{"formula": "gaseous Rh(NH2)Cl2", "xc": "ωB97M-V//ωB97X-D3(BJ)", "ground-state spin multiplicity": 3}
{"formula": "non-crystalline HfO2 layer over a non-crystalline InGaZn4O7 underlayer", "case": "N on O's site with added H (charge +6; 4.0 Å into the amorphous InGaZn4O7 from the interface; nearest its centre are Zn at 1.7 Å, O at 1.8 Å and H at 2.1 Å) in a stack", "xc": "PBEsol on HSE06 geometries", "remark": "atoms' shifts narrowly missed their lab check; one small model of the interface; includes a wider rearrangement of the stack; an unsure alignment; atoms move off their sites", "initial-state Zn 2p binding-energy shift caused by the defect (one atom 2.9 Å from the defect's centre) [eV]": 0.23, "initial-state O 1s binding-energy shift caused by the defect (one atom 2.9 Å from the defect's centre) [eV]": 2.93, "initial-state In 3d binding-energy shift caused by the defect (one atom 3.2 Å from the defect's centre) [eV]": 0.50, "initial-state Ga 2p binding-energy shift caused by the defect (one atom 3.4 Å from the defect's centre) [eV]": 0.55, "initial-state O 1s binding-energy shift caused by the defect (one atom 3.9 Å from the defect's centre) [eV]": 0.55, "initial-state In 3d binding-energy shift caused by the defect (one atom 3.9 Å from the defect's centre) [eV]": 0.79}
{"formula": "gas-phase ion-pair formation e⁻ + As(NMe2)3 → As(NMe2)2⁻ + NMe2⁺ (rearranged) + e⁻", "xc": "r2SCAN-D4//ωB97X-D3(BJ)", "remark": "not checked against measurements", "thermochemical threshold energy at 0 K [eV]": 7.39}
{"formula": "SiCl4 adsorbed on Si-terminated PtSi(011) (axes b < a < c) precovered with 3.8 PF3 per nm²", "case": "1.58 nm² cell", "xc": "RPBE//rev-vdW-DF2", "remark": "the same calculation in rev-vdW-DF2 missed its lab check on clean surfaces; the layer has a lower arrangement that the search missed", "adsorption energy (negative if bound) [eV]": 0.33, "change in adsorption energy from the clean surface (positive if weaker) [eV]": 0.09}
{"formula": "heavily doped InGaZnO4 (R3m) in which 1.4×10²¹ bromine atoms per cm³ replace 2.78% of the oxygen atoms", "case": "crystal with Ga and Zn in separate layers, periodic array of neutral dopants, site beside 1 Ga and 3 Zn, at the undoped r2SCAN lattice, site symmetry m, no spin-orbit coupling", "xc": "TASK on r2SCAN geometries", "remark": "not checked against measurements", "Fermi level above the conduction band edge (undoped host with as many electrons in jellium) [eV]": 1.262}
{"formula": "Si(111)–Si3N4 interface", "case": "N vacancy (charge +1; 2.2 Å into the amorphous Si3N4 from the interface; nearest its centre are Si at 1.5 Å, Si at 1.7 Å and Si at 2.2 Å) in a stack", "xc": "PBEsol on HSE06 geometries", "remark": "atoms' shifts narrowly missed their lab check; one small model of the interface", "initial-state Si 2p binding-energy shift caused by the defect (one atom 1.5 Å from the defect's centre) [eV]": 0.41, "initial-state Si 2p binding-energy shift caused by the defect (one atom 1.7 Å from the defect's centre) [eV]": 0.42, "initial-state Si 2p binding-energy shift caused by the defect (one atom 2.2 Å from the defect's centre) [eV]": 1.15, "initial-state N 1s binding-energy shift caused by the defect (mean over 2 atoms 2.6 Å from the defect's centre) [eV]": 0.51, "initial-state N 1s binding-energy shift caused by the defect (mean over 2 atoms 2.8 Å from the defect's centre, the 5th highest in value of 5 sorts there) [eV]": 0.35, "initial-state N 1s binding-energy shift caused by the defect (one atom 2.8 Å from the defect's centre, the 4th highest in value of 5 sorts there) [eV]": 0.44}
{"formula": "interface-adjacent O vacancy for o-Hf0.5Zr0.5O2(100) on a-Al2O3", "case": "5.1 Å into the amorphous Al2O3 from interface 2, at a site bonded to 3 Al", "xc": "r2SCAN meta-GGA", "remark": "one site in one model; a lower structure may be missing; the same calculation in HSE06 missed its lab check", "effective correlation energy U (charge +1) [eV]": 0.04}
{"formula": "a-In–Ga–Zn–O with cation ratio In:Ga:Zn = 5:1:6", "case": "O atom (bonded to 1 In and 2 Ga; 3.71 Å from the defect) at interstitial H (charge +1; as a hydroxyl; nearest metals Zn at 2.4 Å, Zn at 2.4 Å, In at 2.6 Å, Ga at 2.7 Å and In at 2.9 Å)", "xc": "LAK on r2SCAN geometries", "remark": "such values missed their lab check; a learned potential made the glass", "quadrupole coupling C_Q of ¹⁷O [MHz]": 4.07}